Simulation summary

Q: What does r²SCAN+rVV10 give for NaAlP2S6 [P-31c]?
A: The highest zone-centre vibrational wavenumber excluding the longitudinal-optical (LO) shift is 572 cm⁻¹, the phonon frequency ω of the strongest Raman-active mode with 120 < ω < 400 cm⁻¹ is 380 cm⁻¹, the Raman efficiency of the most intense line between 120 and 400 cm⁻¹ is 1602.3 10⁻⁹ per cm and steradian, the total Raman efficiency S_tot in the 120–400 cm⁻¹ window without LO lines is 3276.9 10⁻⁹ per cm and steradian and the area of the most intense Raman band in the 120–400 cm⁻¹ range as a percentage of the full-spectrum area is 45 %.